Computed values

| compound | space group | case | functional | remark | quadrupole coupling eQVzz/h of ⁴³Ca [MHz] | field-gradient asymmetry η | net spin on the atom (in its Voronoi cell) [electrons] | net s spin on the atom (in its PAW sphere) [electrons] | net p spin on the atom (in its PAW sphere) [electrons] | net d spin on the atom (in its PAW sphere) [electrons] |
|---|---|---|---|---|---|---|---|---|---|---|
| monoclinic HfO2 | P21/c | Ca on Hf's site next to S on O's site, charge -1, spin 1/2, on the O site with 3 Hf at a mean 2.08 Å, about C1 symmetry, nucleus: Ca with 6 O at 2.19 to 2.40 Å and 1 S at 2.90 Å, part of the defect, 2.9 Å from the atom with the most spin | HSE06 | this charge is never the stable one | -3.47 | 0.61 | 0.018 | 0.001 | 0.001 | 0.006 |